Computed values

ZrCl4 + Si2Cl6 → Zr(SiCl3)Cl3 + SiCl4 (silylation, gas phase); r2SCAN-D4//ωB97X-D3(BJ) (remark: not checked against measurements; an atom bridges the metal and another atom in the product); ΔH of reaction at 298 K 103.0 kJ mol⁻¹
beta-silicon nitride in P63/m, Hf–Mg complex (Hf_Si–Mg_Si), charge -1, spin 1/2, about Cs symmetry, nucleus: N with 3 Si at 1.75 to 1.77 Å, 2.86 Å from the atom with the most spin, mean of 2 alike; HSE06 hybrid DFT; PAW-sphere p spin population of the atom 0.058 electrons